{"compound": "BeCd4S5", "space_group": "R3m", "method": "PET-OMat-S (machine-learned potential)", "bulk modulus B_0 [GPa]": 57}
{"compound": "Zr3CP", "space_group": "Cmcm", "method": "DFT (r2SCAN)", "bulk modulus B_0 [GPa]": 166}
{"compound": "Ba2Zn2Pb", "space_group": "C2/c", "method": "PET-OMAD-S (machine-learned potential)", "bulk modulus B_0 [GPa]": 28}
{"compound": "rocksaline MgWN2", "method": "DFT (PBEsol)", "bulk modulus B_0 [GPa]": 273}
{"compound": "Rh2Ga2Ge", "space_group": "P-3m1", "method": "MACE-MPA-0 (machine-learned potential)", "bulk modulus B_0 [GPa]": 142}
{"compound": "Nb2CrFe3", "space_group": "P63/mmc", "method": "DFT (PBEsol)", "bulk modulus B_0 [GPa]": 248}
{"compound": "PtCo3Al4", "space_group": "P4/mmm", "method": "MACE-MPA-0 (machine-learned potential)", "bulk modulus B_0 [GPa]": 193}
{"compound": "CrVF6", "space_group": "R-3", "method": "PET-OMat-S (machine-learned potential)", "bulk modulus B_0 [GPa]": 27}
{"compound": "K2ZnSe2", "space_group": "Ibam", "system": "lattice parameters set to K2MnSe2 values", "method": "PET-OMat-S (machine-learned potential)", "bulk modulus B_0 [GPa]": 18}
{"compound": "Li2ReCl6", "space_group": "P-31m", "system": "lattice parameters set to Li2ReBr6 values", "method": "rVV10", "bulk modulus B_0 [GPa]": 4}
{"compound": "Ca2Ir4ZnGe3", "space_group": "P-4m2", "method": "DFT (PBEsol)", "bulk modulus B_0 [GPa]": 148}
{"compound": "MgZn3S4", "space_group": "P-43m", "method": "DFT (PBEsol)", "bulk modulus B_0 [GPa]": 73}
{"compound": "Pt5AlGe", "space_group": "P4/mmm", "method": "DFT (PBEsol)", "bulk modulus B_0 [GPa]": 227}
{"compound": "MgGa6Al", "space_group": "P4/mmm", "method": "HSEsol", "bulk modulus B_0 [GPa]": 58}
{"compound": "Pd4Ag3Al", "space_group": "I4/mmm", "method": "MACE-MPA-0 (machine-learned potential)", "bulk modulus B_0 [GPa]": 122}
{"compound": "V2Cr4C3N3", "space_group": "P3m1", "method": "DFT (r2SCAN)", "bulk modulus B_0 [GPa]": 355}
{"compound": "TaNbWMo", "space_group": "F-43m", "method": "HISS", "bulk modulus B_0 [GPa]": 258}
{"compound": "LaNbP2", "space_group": "R-3m", "system": "lattice parameters set to LaHfP2 values", "method": "DFT (PBEsol)", "bulk modulus B_0 [GPa]": 94}
{"compound": "LaZnGa", "space_group": "C2/m", "method": "DFT (PBEsol)", "bulk modulus B_0 [GPa]": 63}
{"compound": "RuIrNi3Al5", "space_group": "Cm", "method": "SevenNet-0 (machine-learned potential)", "bulk modulus B_0 [GPa]": 113}
{"compound": "Ag3Cd2SbO6", "space_group": "C2/m", "system": "lattice parameters set to Ag3Cd2BiO6 values", "method": "MACE-MPA-0 (machine-learned potential)", "bulk modulus B_0 [GPa]": 75}
{"compound": "Hf2Ga2C", "space_group": "R-3m", "method": "DFT (r2SCAN)", "bulk modulus B_0 [GPa]": 123}
{"compound": "W5VN6", "space_group": "P3m1", "method": "MACE-MPA-0 (machine-learned potential)", "remark": "doubtful: the cell is unstable against strain in DFT", "bulk modulus B_0 [GPa]": 197}
{"compound": "LaNd2SnO", "space_group": "P4/mmm", "method": "SevenNet-0 (machine-learned potential)", "bulk modulus B_0 [GPa]": 74}
{"compound": "RbMgAgTe2", "space_group": "I-4m2", "method": "PBEsol+D3(BJ)", "bulk modulus B_0 [GPa]": 30}
{"compound": "Be2Cd3SSe4", "space_group": "Imm2", "method": "PET-MAD-S 1.6+D3(BJ) (machine-learned potential)", "bulk modulus B_0 [GPa]": 60}
{"compound": "NaLiPb2Cl6", "space_group": "R3", "method": "DFT (PBEsol)", "bulk modulus B_0 [GPa]": 21}
{"compound": "NiPd3", "space_group": "Cmmm", "method": "EAM (force field)", "bulk modulus B_0 [GPa]": 184}
{"compound": "Nb3TaTi4", "space_group": "P4/mmm", "method": "MACE-MPA-0 (machine-learned potential)", "remark": "doubtful: it relaxed to a cell whose proportions differ from the given one's by over 8%", "bulk modulus B_0 [GPa]": 106}
{"compound": "Sr3PbH2", "space_group": "Cmcm", "method": "HISS", "bulk modulus B_0 [GPa]": 29}
{"compound": "ScAlSi2", "space_group": "P-3m1", "method": "DFT (r2SCAN)", "bulk modulus B_0 [GPa]": 88}
{"compound": "Cu2MnSiSSe3", "space_group": "Cm", "system": "on the lattice of Cu2CdSiSSe3", "method": "DFT (r2SCAN)", "bulk modulus B_0 [GPa]": 60}